crystal & space group & system & method & result & measured \\
\hline
CuAu2InO6 & C2/c & - & r2SCAN+U+rVV10 & atomic volume 13 Å^3/atom & - \\
rhombohedral Yb2Au3Sn2 intermetallic & R-3m & - & r2SCAN & closest Au–Sn contact distance 2.78 Å; closest Yb–Au contact distance 2.98 Å & - \\
cubic Laves phase ScIr2 & - & - & r2SCAN & real part of the relative permittivity at 633 nm -1.7; imaginary part of the dielectric function at 633 nm 54 & - \\
Ni5CuGe3 & P63/mcm & - & r2SCAN & closest Ni–Ge contact distance 2.31 Å; closest Ni–Cu contact distance 2.50 Å; shortest Ni–Ni bond length 2.52 Å & - \\
Sr2InGaN & P21/m & - & r2SCAN+rVV10 & Ga 4p electron count per atom (filled states) 1.9; centre of gravity of the occupied Ga 4p states with respect to the Fermi energy -2.67 eV; N 2p electron count per atom (filled states) 4.6; centre of gravity of the occupied N 2p states with respect to the Fermi energy -2.60 eV & - \\
Pt2Sn & I4/mmm & - & r2SCAN & average Pt Bader charge -0.58 e; average Sn Bader charge 1.15 e & - \\
orthorhombic NbMnRh2 intermetallic & Pmmn & - & r2SCAN & atomic volume 15 Å^3/atom & - \\
Tl2PbFeBr6 & P-1 & - & r2SCAN+U+rVV10 & atomic volume 32 Å^3/atom & - \\
monoclinic BaIn11Sn intermetallic & C2/m & 119Sn Mössbauer spectrum & r2SCAN & tin isomer shift referenced to SnO2 or CaSnO3 2.65 mm/s; electric quadrupole splitting at the tin nucleus 1.01 mm/s; EFG Vzz (Sn) -11.6 ×10²¹ V/m²; ηQ(Sn) 0.54 & - \\
Zr2Pd2Zn3 & C2/m & - & r2SCAN & size of the Pd NMR quadrupolar coupling CQ 83.8 MHz; maximum palladium nuclear quadrupole resonance (NQR) frequency 22.5 MHz & - \\
hexagonal BaSr3Mn4O12 (barium strontium manganese oxide) & P-6m2 & - & r2SCAN+U & shear modulus 79.1 GPa; tensile modulus 199 GPa; Poisson ratio 0.26; ρ_calc 5.64 g/cc; modulus of hydrostatic compression 136 GPa; universal anisotropy index (5G_V/GR + KV/KR − 6) 0.29 & - \\
Ba2ZnGa5 & Cmcm & - & r2SCAN & unscreened Drude ħω_p 2.37 eV; minimum unscreened plasma energy over polarizations 1.60 eV; position of the lowest plasmon resonance 11.02 eV; total solar absorptance of an opaque surface 46 %; visible light transmittance of a 10 nm film 21 %; spectral width of the indefinite-permittivity range 0.00 eV & - \\
rhombohedral YFeCo2 intermetallic & R-3m & - & r2SCAN & N(EF) 0.63 per eV per atom & - \\
LaRh2Cu4 & I4/mmm & - & r2SCAN & N(EF) 0.40 per eV per atom & - \\
Y6Sb2As3Te & C2/m & - & r2SCAN+rVV10 & shear modulus 50.1 GPa; tensile modulus 123 GPa; Poisson ratio 0.23; ρ_calc 5.83 g/cc; modulus of hydrostatic compression 75.3 GPa; universal anisotropy index (5G_V/GR + KV/KR − 6) 0.75 & - \\
ScRe2O6 & P21/c & - & r2SCAN & N(EF) 0.33 per eV per atom & - \\
Cs2Pd3Te4 & Fmmm & - & r2SCAN+rVV10 shifted to the HSE06 gap & real part of the refractive index for E ∥ a at 589 nm 4.67; nb(589 nm) 4.50; refractive index at 589 nm for light polarized along c 3.92 & - \\
monoclinic Tl2PaZr2Se6 (thallium protactinium zirconium selenide) & C2/m & - & r2SCAN+rVV10 & atomic volume 28 Å^3/atom & - \\
monoclinic La4Mn5Si4O22 & C2/m & - & r2SCAN+U shifted to the HSE06 gap & calculated excess of the optical onset over the energy gap 0.63 eV; optical absorption edge at 10 μm⁻¹ (direct transitions only) 3.35 eV; direct contribution to the absorption coefficient at 589 nm 0.00 per μm; ideal PCE at 0.5 μm absorber thickness (direct transitions only) 5.6 % & - \\
monoclinic NaLi2Rh3O6 (sodium lithium rhodium oxide) & C2/m & - & r2SCAN & hole effective mass along the b axis 4.2 m_0; m* of holes at 25° from the normal to (001) 5.8 m_0; hole effective mass mh* at 2° to the [10−1] axis 15 m_0 & - \\
cubic AcInF6 (actinium indium fluoride) & Fm-3m & - & r2SCAN + SOC & spin-splitting energy ΔE (VB) 0.00 meV; spin-splitting coefficient αVB 0.00 eV Å; conduction-band spin splitting Δc 0.00 meV; linear spin-splitting coefficient of the conduction band 0.00 eV Å & - \\
orthorhombic Sc6NbAl5 intermetallic & Immm & - & r2SCAN & unscreened plasma frequency 1.78 eV; root-mean-square Fermi velocity 2.11 ×10⁵ m/s; ρλ 36.3 ×10⁻¹⁶ Ω m²; ωp,min 1.22 eV; maximum Drude plasma frequency 2.19 eV; ρ0λ along the best axis 27.2 ×10⁻¹⁶ Ω m² & - \\
orthorhombic Cs2KNaSe2 (cesium potassium sodium selenide) & Ibam & - & r2SCAN+rVV10 shifted to the HSE06 gap & optical absorption edge at 1 μm⁻¹ (direct transitions only) 3.26 eV; calculated excess of the optical onset over the energy gap 0.18 eV; optical absorption edge at 10 μm⁻¹ (direct transitions only) 3.81 eV; direct contribution to the absorption coefficient at 589 nm 0.00 per μm; ideal PCE at 0.5 μm absorber thickness (direct transitions only) 2.3 % & - \\
hexagonal VMoSe4 (vanadium molybdenum selenide) & P-6m2 & - & HSE06 & calculated energy band gap 0.3 eV & - \\
CoNb3(PO4)6 & P1 & - & r2SCAN+U & net magnetization 0.1 μB per atom & - \\
orthorhombic PbTiOF4 & Pbcm & - & r2SCAN+rVV10 & average Pb Bader charge 1.66 e; average Ti Bader charge 2.45 e; average O Bader charge -1.13 e; average F Bader charge -0.74 e & - \\
cubic CaMg2 intermetallic & Fd-3m & - & r2SCAN & bulk modulus 32 GPa & CaMg2 (P63/mmc): bulk modulus 28.9 GPa \\
monoclinic Sc3PdGe3 (scandium palladium germanide) & C2/m & - & r2SCAN & elastic stiffness constant C11 176 GPa; elastic stiffness constant C12 80.8 GPa; elastic stiffness constant C13 61.0 GPa; elastic stiffness constant C22 178 GPa; elastic stiffness constant C23 73.3 GPa; elastic stiffness constant C33 183 GPa & - \\
trigonal Y2Bi4S9 (yttrium bismuth sulfide) & P-3c1 & - & r2SCAN+rVV10 shifted to the HSE06 gap & calculated excess of the optical onset over the energy gap 0.37 eV; optical absorption edge at 10 μm⁻¹ (direct transitions only) 2.86 eV; direct contribution to the absorption coefficient at 589 nm 0.00 per μm; ideal PCE at 0.5 μm absorber thickness (direct transitions only) 10.7 % & - \\
trigonal Sr3TiNb2O9 (strontium titanium niobium oxide) & P-3m1 & - & r2SCAN+U & unscreened plasma frequency 3.90 eV; root-mean-square Fermi velocity 5.67 ×10⁵ m/s; ρλ 18.6 ×10⁻¹⁶ Ω m²; ωp,min 3.84 eV; maximum Drude plasma frequency 3.93 eV; ρ0λ along the best axis 18.4 ×10⁻¹⁶ Ω m² & - \\
tetragonal CsV2OS2 & P4/mmm & - & r2SCAN + SOC & mL(V) with spins along the c direction -0.015 Bohr magnetons; V orbital magnetic moment (spin quantization axis along a) -0.028 Bohr magnetons & - \\
Pr3TaO7 & Cmcm & - & r2SCAN & elastic stiffness constant C44 68.9 GPa; elastic stiffness constant C55 103 GPa; elastic stiffness constant C66 75.4 GPa & - \\